First-principles data

monoclinic hafnia, lutetium-on-hafnium substitution next to a zirconium-on-hafnium substitution, charge 0, spin 1/2, about C1 symmetry, nucleus: Lu with 7 O at 2.14 to 2.33 Å, part of the defect, 2.25 Å from the atom with the most spin by DD-PBE0 on HSE06 geometries (remark: the isotropic part lacks core polarization) -> ¹⁷⁵Lu isotropic hyperfine coupling constant A_iso -31.7 MHz, anisotropic ¹⁷⁵Lu hyperfine constant b (A∥ = a + 2b) -0.95 MHz